First-principles data

We ran DFT-r2SCAN on an O atom (bonded to 2 Ga and 1 Zn; to 2 Ga and 2 Zn without the defect; 3.69 Å from the defect) at interstitial H (charge +1; as a hydroxyl; nearest metals Ga at 2.5 Å, Zn at 2.5 Å, Ga at 2.7 Å, Ga at 3.4 Å and In at 3.4 Å) in InGaZnO4 (amorphous, quench rate = 270 K/ps) (remark: such values missed their lab check; a learned potential made the glass) and found that its nuclear quadrupole coupling constant C_Q of ¹⁷O is -4.44 MHz and its asymmetry parameter of the nuclear quadrupole interaction is 0.88.